DFT results

At the r2SCAN+rVV10 level, a cubic Pt(111)/monoclinic Nb2O5(100) stack shows a closest atomic contact across the interface of 2.09 Å and an interfacial dipole of 0.300 eV. At the r2SCAN+rVV10 level, P-6m2 WC(11-20) on P-6m2 ZrTe(10-11) shows a closest atomic contact across the interface of 2.11 Å. According to r2SCAN+rVV10, a hexagonal La(0001)/hexagonal GaN(0001)A stack has a closest atomic contact across the interface of 2.35 Å and an interfacial dipole of -0.617 eV. According to r2SCAN+rVV10, Pnma PdSi(111) on F-43m ZnTe(110) has a closest atomic contact across the interface of 2.48 Å and an interfacial dipole of -0.123 eV. At the r2SCAN+rVV10 level, P63/mmc Ti(0001) on P63/mmc InSe(0001) shows a closest atomic contact across the interface of 2.44 Å and an interfacial dipole of -0.537 eV. At the r2SCAN+rVV10 level, a cubic TbHg(100)/cubic NaCl(100) stack shows a closest atomic contact across the interface of 2.88 Å and an interfacial dipole of 1.65 eV. At the r2SCAN+rVV10 level, a cubic MgCu2(110)/cubic BaSnO3(110) stack, fit 4 shows a closest atomic contact across the interface of 1.88 Å and an interfacial dipole of -0.639 eV.